Calculated properties

formula  space group  theory  remark  net moment [μB/atom]
trigonal Li$_3$YBi$_2$  P$\bar{3}$m1, no. 164  r²SCAN+rVV10  -  0.00
AuLi5N2  P6/mmm  r2SCAN  -  0.00
tetragonal Sc$_5$Mo$_4$Ru$_6$  I4/mmm, no. 139  PBEsol  -  0.00
cubic Tm$_4$IrHg$_3$  Im$\bar{3}$m, no. 229  r2SCAN  4f moments left out  0.00
KLiNiF6  F-43m  r²SCAN+U  -  0.00
K3AuSn4  Pmmn  r²SCAN+rVV10  -  0.00
IrBe3  Immm  r2SCAN  -  0.00
rhombohedral Ba$_7$SrTi$_8$O$_{24}$  R3m, no. 160  r²SCAN+rVV10  -  0.00
hexagonal ZnWN$_2$  P6$_3$/mmc, no. 194  HSE06  -  0.00
orthorhombic GaBr$_2$  Pnna, no. 52  r²SCAN+rVV10  -  0.00
LuAuO2  P63/mmc  r2SCAN  -  0.00
orthorhombic Cs$_2$GeI$_2$Br$_2$  Fmm2, no. 42  r²SCAN+rVV10  -  0.00